1. orthorhombic chlorine (Cmce): r2SCAN meta-GGA average electron effective mass 4.06 m0
2. MgBe2P2 (P-3m1): r²SCAN+rVV10, without spin-orbit coupling, over all directions average electron effective mass 0.33 m0
3. high-temperature germanium disulfide, carriers: electrons: HSE06 with spin-orbit coupling where it matters, over all directions average electron effective mass 0.79 m0
4. SnS2 (Fd-3m): HSE06 with spin-orbit coupling where it matters average electron effective mass 0.43 m0
5. orthorhombic In3SnI5 (P2_12_12_1): HSE06 with spin-orbit coupling where it matters, over all directions average electron effective mass 0.97 m0
6. orthorhombic Sn2IF3 (C222_1): HSE06 with spin-orbit coupling where it matters, over all directions average electron effective mass 0.50 m0
7. orthorhombic LiSrBi (Pnma), carriers: both: HSE06 with spin-orbit coupling where it matters, over all directions average electron effective mass 0.42 m0
8. β-silicon nitride (P6_3/m): r²SCAN, without spin-orbit coupling, over all directions average electron effective mass 0.51 m0 [observed: Si3N4 (amorphous): electron mass = 0.5 m_e (film, approximate value)]
9. orthorhombic magnesium hydroxyfluoride (Pnma): r²SCAN, without spin-orbit coupling, over all directions average electron effective mass 0.49 m0
10. rhombohedral Ga3O3N (R-3m): HSE06 with spin-orbit coupling where it matters, over all directions average electron effective mass 0.26 m0
11. tetragonal PbB2Se4 (I422): r2SCAN meta-GGA average electron effective mass 0.71 m0
12. CdGaSbTe (R3m), carriers: electrons: HSE06 with spin-orbit coupling where it matters, over all directions average electron effective mass 0.04 m0
13. cubic Cd2Sn3O8 (P4_332): r²SCAN, without spin-orbit coupling, over all directions average electron effective mass 0.25 m0
14. monoclinic Be2Ge2Sb3P (C2), carriers: both: HSE06 with spin-orbit coupling where it matters, over all directions average electron effective mass 0.33 m0
15. monoclinic Li4VO4F (P2_1), carriers: both: HSE06 with spin-orbit coupling where it matters, over all directions average electron effective mass 15.41 m0
16. InAsS4 (I-4): HSE06 with spin-orbit coupling where it matters, over all directions average electron effective mass 0.83 m0